At the r²SCAN + T-matrix and Boltzmann transport level, an arsenic dopant on an oxygen site in ZnInGaO4 (R3m, #160) (1×10^20 uncharged defects per cm³, each with 1 unpaired electron, at O positions with 1 Ga and 3 Zn in the first shell, ordered lattice) (remark: this method missed its lab check; leaves out scattering by the defect's spin or reorientation; the real, disordered material conducts heat much less well) shows an average rate of phonon scattering by defects at 0.5 THz from bond-stiffness changes alone of 0.22 ns⁻¹, an average rate of phonon scattering by defects at 1 THz from bond-stiffness changes alone of 5.9 ns⁻¹, an average rate of phonon scattering by defects at 1.5 THz from bond-stiffness changes alone of 86 ns⁻¹, an average rate of phonon scattering by defects at 2 THz from bond-stiffness changes alone of 160 ns⁻¹, an average rate of phonon scattering by defects at 3 THz from bond-stiffness changes alone of 89 ns⁻¹ and an average rate of phonon scattering by defects at 4 THz from bond-stiffness changes alone of 75 ns⁻¹. According to r²SCAN+rVV10 with HSE06 band edges, an iodine dopant on a sulfur site in stibnite (Sb2S3) (4c Wyckoff site, 3 Sb neighbors at an average of 2.63 Å, chemical potentials referenced to the elemental phases (Δμi = 0)) (remark: not checked against measurements) has an E_form (EF at midgap) of 0.31 eV and a q minimizing the formation energy E_f(q) at EF = Eg/2 above the VBM of 1 e. According to LC-ωPBE-D3(BJ)/SMD//B3LYP-D4, HF attack on a Ga(OH)2(H2O)-AsH2 cluster representing GaAs with Ga–As bond rupture in aqueous medium (4 extra explicit H2O, [etchant] = 1 M, incoming ligand coordinates to the metal first) (remark: this method missed its lab check; the metal has fewer neighbors than in many solids, so may react far more easily than its film; the metal may hold too few waters; ωB97M-V's barriers on metals are below measured ones) has an overall free-energy barrier ΔG‡ (25 °C, largest climb from the reactants or any earlier minimum) of 64.1 kJ mol⁻¹ and a lg(k/s⁻¹) per bond from Eyring theory at 25 °C and c(etchant) = 1 mol/L of 1.6. At the r²SCAN+rVV10//rev-vdW-DF2 level, CH3O adsorbed on Ir(211) precovered with 1.6 (Cp) per nm² (1.82 nm² cell) (remark: the same calculation in rev-vdW-DF2 missed its lab check on clean surfaces) shows a formation energy relative to CH4(g), H2O(g) and H2(g) of 0.35 eV. According to r²SCAN ΔSCF on r²SCAN+rVV10 geometries, a surface Si atom (bonded to H, 4 Ni and Si; 0.1 Å above the adsorbate-free surface's top heavy atom) beside intact adsorbed AlHMe2 on NiSi(010) (clean surface, Pnma indexing, b = shortest axis) (coverage = 0.89/nm2) (remark: its lab check passed, but had no case like this; the thin slab distorts; the surface is metastable, as it has a lower form; partly dissociated, with a bond stretched by over 18%; at best metastable, as a reacted form is lower) has a Si 2p3/2 binding energy (referenced to the Fermi level, calibrated to one measured line) of 99.46 eV, a Si 2p3/2 core-level shift with respect to the substrate line of -0.10 eV, a Si 2p3/2 initial-state shift vs. the substrate line of -0.19 eV and a final-state component of the Si 2p3/2 CLS (referenced to the substrate line) of 0.09 eV. At the HSE06 hybrid DFT level, a vacancy of Cd next to interstitial H in zinc-blende CdTe (F-43m) (in its lowest form at each charge) (remark: not checked against measurements) shows a ΔE_form at ε_vol = -1.5% (hydrostatic), q = -1, EF at VBM of -70 meV, a ΔE_form at ε_vol = +1.5% (hydrostatic), q = -1, EF at VBM of 51 meV, a ΔEf at -2% biaxial strain in the (001) plane, lowest-energy defect orientation, q = -1, EF = E_VBM of -132 meV, a ΔEf at +2% biaxial strain in the (001) plane, lowest-energy defect orientation, q = -1, EF = E_VBM of -54 meV, a ΔE_form (-1% strain, uniaxial stress ∥ [110], q = -1, EF at VBM, most stable orientation) of -60 meV and a ΔE_form (+1% strain, uniaxial stress ∥ [110], q = -1, EF at VBM, most stable orientation) of -15 meV. According to rev-vdW-DF2//r²SCAN+rVV10, the etch step (*Ge)2GeF2 + F2(g) → (*Ge)GeF3 + *GeF (F2 breaking the Ge-Ge back bond; once the site has reacted with 1 HF) on Ge(111), with one H on each top Ge atom (1.25 nm² cell) (remark: not checked against measurements) has a reaction energy from separated reactants to product at the most favorable site found of -5.63 eV. According to PBEsol on HSE06 geometries, a magnesium–magnesium defect pair (Mg_Ga–Mg_Ga) in monoclinic Ga2O3 (charge 0, spin 1, on the Ga site with 4 O at a mean 1.84 Å and the Ga site with 6 O at a mean 2.00 Å, about C1 symmetry, nucleus: Mg with 6 O at 2.01 to 2.13 Å, part of the defect, 2.08 Å from the atom with the most spin) (remark: the isotropic part lacks core polarization) has a ²⁵Mg Fermi contact term a_iso of 1.10 MHz and an axial component b of the ²⁵Mg hyperfine tensor (A∥ = A_iso + 2b) of -0.09 MHz. At the PBE0-D3(BJ)//ωB97X-D3(BJ) level, gas-phase dissociative electron capture by Mn(OH)(2,4-pentanedionate) yielding 2,4-pentanedionate and neutral Mn(OH) (acac: acetylacetonato) (remark: not checked against measurements) shows a thermodynamic threshold energy at 0 K of 1.66 eV. At the r²SCAN+rVV10 level, the band of the antisymmetric C-H stretch of CH3 bonded to Si (6 modes per cell) at the reacting site before the step O-SiMe3* + SiH2(NEt2)2 → O-SiH2(NEt2)* + SiMe3(NEt2) (earlier: SiMe3(NMe2) binds at O-H and loses NMe2 as HNMe2) on α-cristobalite SiO2(101) with 4.9 single silanols per nm² (1.6 nm² cell) (remark: not checked against measurements) shows an out-of-plane IR intensity per cell of 17 km/mol. At the HSE06 on r²SCAN+rVV10 geometries level, La-doped polar orthorhombic HfO2 (Pca2₁) with La on 6.25% of cation sites and charge-compensating vacancies on 1.56% of O sites ((001) film, εxx = εyy = +3%, single SQS cell (Hf30La2O63), lowest unconstrained switching pathway found, 32 f.u. switched) shows a theoretical band gap (at the transition state) of 5.07 eV. At the HSE06 hybrid DFT level, a vacancy–fluorine defect pair (Va_Ga–F_i) in GaN (N↑ − N↓ equivalent to 2 μB at q = 0 and 1 μB at q = -1) (remark: the same atoms are lower as another defect; the spin is unsure) shows a (0/-) thermodynamic transition level above the valence band edge of 1.58 eV and a (0/-) thermodynamic transition level below the conduction band edge of 1.63 eV. According to LC-ωPBE-D3(BJ)/SMD//B3LYP-D4, OH⁻-mediated Ta–O bond scission in the Ta2O5 model cluster TaO(OH)2-OTaO(OH)2 in water (hydrolytic pathway, 1 M etchant, 6 added explicit waters) (remark: this method missed its lab check; the change with temperature is unreliable; the metal has fewer neighbors than in many solids, so may react far more easily than its film; the metal may hold too few waters; ωB97M-V's barriers on metals are below measured ones; forms with a further bridge, which can be much lower, were left out) has a lg(k/s⁻¹) per bond from Eyring theory at 80 °C and c(etchant) = 1 mol/L of 3.9. According to r²SCAN+rVV10, an antiparallel bilayer of Bi2SeTe2 in AbCaB CbAcB stacking (site order: bottom to top, uppercase = anion) (remark: not checked against measurements) has a highest valence-band energy minus the top-side vacuum energy, at 0.08 of the way from the Γ point to the K point of -5.392 eV, a fraction of the VBM state localized on layer 1 from the bottom of 51 %, a fraction of the VBM state localized on layer 2 from the bottom of 49 %, a Γ-valley conduction band edge Ec relative to the vacuum level on the upper side of -4.519 eV, a proportion of the conduction-band-edge state localised in layer 1 from the bottom of 47 % and a proportion of the conduction-band-edge state localised in layer 2 from the bottom of 53 %. According to r²SCAN+rVV10, the band of the bend of CH bonded to two C and Ru (mixed with the C-C stretch of CH bonded to two C and Ru; the 2nd highest in wavenumber of 7 such; 2 modes per cell) at the reacting site after the step RuCp2 → Ru(C5H5)* + C5H5* on p(2×2)-O on Ru(0001) at a quarter monolayer in hcp hollows (lateral cell size 1.0 nm²) (remark: the product may have lower forms) has a participation of the named motion in the band of 55 %. According to r2SCAN meta-GGA, Al_Ga substitutional defect at a 30° Shockley partial with As core in GaAs (F-43m, #216) (Burgers vector 1/6⟨112⟩, line along ⟨110⟩, glide plane (111), core structure: glide set, with its core atoms paired along the line, one defect per 16.0 Å of line) (remark: this method missed its lab check in Si) has a defect–dislocation interaction energy, attraction counted as positive, Fermi energy 0.1 eV above the valence band edge of 0.02 eV and a defect–dislocation interaction energy, attraction counted as positive, Fermi energy 0.65 eV above the valence band edge of 0.03 eV. At the r2SCAN meta-GGA level, a Ga atom (bonded to 4 O; 2.68 Å from the defect) at interstitial H (charge +1; as a hydroxyl; nearest metals Zn at 2.5 Å, In at 2.5 Å, Ga at 2.7 Å, In at 2.7 Å and In at 2.9 Å) in amorphous InGaZnO_x (In/Ga/Zn molar ratio 2/1/1) (remark: not checked against measurements; a learned potential made the glass; includes a lasting rearrangement of the glass; without the cell's charged background, about 0.2 eV higher per unit of positive charge; with the core hole its sign may differ) shows a ΔEB(Ga 1s, initial state) with respect to the pristine-film Ga average of -0.12 eV and an initial-state Ga 1s core-level shift (CLS) from the same atom's binding energy in the pristine structure of 0.15 eV. At the harmonic transition-state theory on r²SCAN+rVV10//rev-vdW-DF2 level, the reaction Al(C2H5)2(Cp)* → Al(C2H5)2* + (Cp)* on Al-terminated RuAl(100) (remark: the same calculation in rev-vdW-DF2 missed its lab check on barriers; an adsorbate's ring lies on the surface, and has nearly left its metal) shows a log10 of the forward rate coefficient in s⁻¹ at 200 °C of 9.4, a log10 of the forward rate coefficient in s⁻¹ at 300 °C of 10.1 and a log10 of the forward rate coefficient in s⁻¹ at 400 °C of 10.6. At the LDA on r²SCAN+rVV10 geometries level, a freestanding (100)-oriented HfO2 thin film 6 cation layers thick, cut from the ferroelectric orthorhombic Pca2_1 phase (polar axis along c, 1 NH3 adsorbed on each surface per 25 Å² cell) (remark: not checked against measurements; the bare film is only metastable) shows a reaction energy per NH3 taken up by the bare film (negative if exothermic) of -1.745 eV. According to r²SCAN+rVV10//rev-vdW-DF2, the reaction H2O2* → 2 OH* on Rh(111) precovered with 3.0 PF3 per nm² (1.01 nm² cell) (remark: not checked against measurements; the slab's lower magnetic state isn't used) has a surface reaction energy ΔE, each adsorbate in its own cell of -3.15 eV. According to r²SCAN on r²SCAN+rVV10 geometries, Ta-doped HfS2 (P3̅m1), 2.08% Ta_Hf, 3.1×10²⁰ cm⁻³ (bulk layered host at its undoped r2SCAN+rVV10 lattice constants, regularly spaced neutral dopants, without spin-orbit effects) (remark: not checked against measurements; its carriers are neither clearly free nor bound) has a theoretical mean energy of the majority-spin in-gap impurity band above the valence band maximum of 1.26 eV, a theoretical bottom of the majority-spin impurity band in the band gap, measured from the valence band maximum of 1.18 eV, a theoretical top of the majority-spin in-gap impurity band relative to the VBM of 1.40 eV, an occupied fraction of the impurity-derived majority-spin gap states of 71 %, a Ta character of the majority-spin in-gap impurity band of 38 % and a weight of the majority-spin in-gap impurity band on the neighbors of Ta of 12 %. According to RPBE on r²SCAN+rVV10 geometries, a short-circuited Mo(110)/Hf0.5Zr0.5O2(001)/Mo(110) capacitor with a polar Pca2_1 film (8 cation planes thick, ordered, bcc Mo electrode strained to the film, abrupt single-domain, cubic fluorite reference for P, outermost cation plane at the top interface fully replaced by Ta, 1/2 O excess per outermost cation there, P oriented away from the top interface) (remark: not checked against measurements) has an out-of-plane E-field in the film (negative if depolarizing) of -3.3 MV/cm. At the rev-vdW-DF2//r²SCAN+rVV10 level, the reaction GeH3* + H* → GeH2* + H2(g) (elimination from an adsorbed fragment; the group's H leaves with the other site's H) at the two atoms of one dimer (Ge-GeH3 and Ge-H) on otherwise H-terminated Si(001)-(2×1) (2.36 nm² slab cell) (remark: not checked against measurements; the path ends above the lowest product, and the step's own rise may be far lower; the path's product lies well above the lowest) shows an overall activation energy, largest rise from any state to a later one, with desorption included of 1.79 eV. At the r²SCAN ΔSCF on r²SCAN+rVV10 geometries level, a C atom (bonded to H and 2 C; one of 2 alike) of intact adsorbed pyridine on bare 2×2 adatom–rest-atom reconstructed (111) face of Si (coverage = 0.65/nm2) (remark: not checked against measurements; the real surface's full reconstruction is left out) shows a core-level C 1s binding-energy shift (relative to C bonded to H and 2 C in gaseous pyridine, the lower in binding energy of 2 such) of -1.84 eV, an initial-state part of the C 1s shift (relative to C bonded to H and 2 C in gaseous pyridine, the lower in binding energy of 2 such) of 0.38 eV and a final-state (screening) part of the C 1s shift (relative to C bonded to H and 2 C in gaseous pyridine, the lower in binding energy of 2 such) of -2.22 eV.